Calculated properties

InGaSeS (P21), 2 + 2 superlattice | PET-OMAD-S (machine-learned potential) | average volume per atom 23 Å³ per atom
ScSbSe2Te, freestanding sheet, bilayer, one layer rotated by 180°, Te directly above Se | PBE+D3(BJ) (remark: doubtful) | IP 3.9 eV